Simulation summary

Q: What does binary-encounter-Bethe (BEB) theory on Hartree-Fock orbitals with an ωB97M-V threshold give for gaseous SiCl2(OSiMe3) (name: dichloro(trimethylsiloxo)silicon) (remark: this method missed its lab check)?
A: The maximum total ionisation cross section by electron impact is 21.1 Å².

Q: What does binary-encounter-Bethe (BEB) theory on G0W0 levels//ωB97X-D3(BJ) give for gaseous Rh(O)H2 (name: dihydridooxorhodium) (remark: not checked against measurements)?
A: The maximum total ionisation cross section by electron impact is 8.31 Å² and the position of the maximum in the electron ionisation cross-section is 82 eV.